DFT results

amorphous InGaZnO4 of low density (5.24 g/cm³), O atom (bonded to 2 In, 1 Ga and 1 Zn; 2.85 Å from the defect) at an O vacancy holding one H (charge +1; as H on metal; the missing O was bonded to 2 Ga and 1 Zn; nearest metals Ga at 1.8 Å, Ga at 2.1 Å, Zn at 2.7 Å, In at 3.6 Å and In at 3.9 Å) by DFT-r2SCAN (remark: such values missed their lab check; a learned potential made the glass) => C_Q(¹⁷O) 2.35 MHz, η (EFG) 0.66